First-principles data

compound & symmetry & system & functional & result \\
\hline
TiSiO4 & F-43m & - & SevenNet-0 (machine-learned potential) & arithmetic mean of the Voigt and Reuss shear moduli 24.45 GPa; Hill-averaged Young's modulus 68.61 GPa; single-crystal elastic constant C11 139.1 GPa; single-crystal elastic constant C12 106.9 GPa; single-crystal elastic constant C44 32.38 GPa; Hill-averaged Poisson ratio 0.403 \\
wurtzite GaN & P63mc & +3% biaxial strain in the (11-20) plane & Tersoff (force field) & wavenumber of the lowest-lying optical phonon at the Brillouin zone centre (negative if imaginary) 154.5 cm⁻¹ \\